Calculated properties

According to r²SCAN+U+rVV10, VAlSe2O8 (P2_1/c) has a ρ_calc of 4.08 g/cm^3 and a decomposition energy (negative if stable) of 22 meV/atom. According to r²SCAN+rVV10, pyroxene-type GaBiO3 has a ρ_calc of 7.91 g/cm^3, a decomposition energy (negative if stable) of 16 meV/atom and an atomisation energy per atom of 4.53 eV/atom. According to r²SCAN, ZnLa3O (Cmcm) has a ρ_calc of 6.57 g/cm^3, an atomisation energy per atom of 4.55 eV/atom and a N(EF) of 0.691 per eV per atom. At the r²SCAN level, Au5Si2 (Cmcm) shows a ρ_calc of 13.79 g/cm^3, a decomposition energy (negative if stable) of 155 meV/atom, an atomisation energy per atom of 3.61 eV/atom and a N(EF) of 0.37 per eV per atom.